DFT results

Compound; Space group; Functional; Result
monoclinic Sc₅Ru; C2/m, monoclinic; r²SCAN; "stiffness matrix element C44 40.1 GPa; stiffness matrix element C55 33.4 GPa; stiffness matrix element C66 39.4 GPa; stiffness matrix element C15 -3.7 GPa; stiffness matrix element C25 -6.2 GPa; stiffness matrix element C35 7.0 GPa"
YNi2Sn2; C2/m; r²SCAN; "stiffness matrix element C44 49.7 GPa; stiffness matrix element C55 38.2 GPa; stiffness matrix element C66 25.1 GPa; stiffness matrix element C15 -4.8 GPa; stiffness matrix element C25 3.6 GPa; stiffness matrix element C35 -14.6 GPa"
orthorhombic GaVO₃; Cmcm, orthorhombic; r2SCAN+U; "stiffness matrix element C44 75.9 GPa; stiffness matrix element C55 53.3 GPa; stiffness matrix element C66 136 GPa"
tetragonal RhPt₆Cu; P4/mmm, tetragonal; r²SCAN; "stiffness matrix element C11 339 GPa; stiffness matrix element C12 209 GPa; stiffness matrix element C13 210 GPa; stiffness matrix element C33 337 GPa; stiffness matrix element C44 106 GPa; stiffness matrix element C66 102 GPa"